FeNaO₆Cl (P312, trigonal) was studied in PBE0, where its total magnetic moment per atom equals 0.2 μB/atom.
Within r2SCAN, AgSbSn (Amm2) is found to have a density of 7.899 g/cm³, a mean distance to the closest neighbouring atom of 3.058 Å, an a-axis lattice constant of 3.058 Å, a unit cell dimension b of 4.084 Å, a unit-cell parameter c of 11.73 Å and a mean Sb-site bond distance (CN = 11) of 3.307 Å.
Ir₂HfSc (C2/m, monoclinic) was studied in PET-MAD-S 1.6 (machine-learned potential), where its cell volume per atom equals 17 Å^3/atom.
Within r2SCAN, scheelite-type bismuth arsenate (biaxial ε∥ = -1%, (110) plane) is found to have a lowest optical-branch frequency at the BZ center (negative for an imaginary mode) of 77.81 cm-1, a direction-averaged optical dielectric constant of 4.968 and a directionally averaged long-wavelength refractive index of 2.229. In the lab, unstrained BiAsO4 (tetrarooseveltite, scheelite type, I41/a) shows a refractive index of 2.2 (at 589 nm, mean index).
SrTlSCl (R3m, rhombohedral) was studied in PBEsol, where its calculated band gap Eg equals 2.5 eV.
Cu2CdGeSeTe3 (Cm) (+1.5% biaxial strain in the (001) plane) was studied in SG4, where its calculated band gap Eg equals 0.0 eV.
Within HSE06, PtIr₂Zr (P4/mmm, tetragonal) is found to have a D(E) averaged from about 0.2 eV below to about 0.2 eV above EF of 0.307 states/eV per atom, a ⟨vF⟩ of 7.610 10⁵ m/s, a G_VRH of 179.2 GPa, a polycrystalline Young's modulus (Hill) of 445.0 GPa, a stiffness matrix element C11 of 479.5 GPa and a stiffness matrix element C12 of 175.7 GPa.
Within BEEF-vdW, V₄W₃Ta₂ (P3̄m1, trigonal) is found to have a D(E) averaged from about 0.2 eV below to about 0.2 eV above EF of 1.170 states/eV per atom.
TiCu₄S₄ (I4̄2m, tetragonal) was studied in r2SCAN, where its a-axis lattice constant equals 5.414 Å, its unit-cell parameter c equals 10.55 Å, its density equals 4.622 g/cm³ and its mean distance to the closest neighbouring atom equals 2.302 Å.
Within PBEsol, TaHf₃C (Pm3̄m, cubic) is found to have a lowest optical-branch frequency at the BZ center (negative for an imaginary mode) of 104.4 cm-1.
MoAlB4 (P6/mmm) (-0.8% uniaxial strain along [1-100]) was studied in r2SCAN (remark: without LO-TO splitting), where its ω_max(Γ) equals 927 cm-1.
Within PBEsol, In2GaAs2P (Cm) is found to have a ΔEf of -0.2 eV/atom.